Calculated properties

amorphous InGaZnO₄ cooled from the melt at 3 K/ps, In atom (neighbours O at 2.06, 2.15, 2.17, 2.18, 2.42 and 2.50 Å; nearest metal In at 3.11 Å; 3.95 Å from the defect) at an O vacancy (charge +1; the missing O was bonded to 2 In, 1 Ga and 1 Zn; nearest metals Ga at 1.5 Å, Zn at 2.0 Å, In at 2.1 Å, In at 2.6 Å and Zn at 3.3 Å) by DFT-r2SCAN (remark: a learned potential made the glass; this form is never the stable one in HSE06) -> s-projected atomic spin population (PAW sphere) 0.003 electrons, p-orbital spin population in the atom's PAW sphere 0.002 electrons, d component of the site-projected spin magnetisation (PAW sphere) 0.002 electrons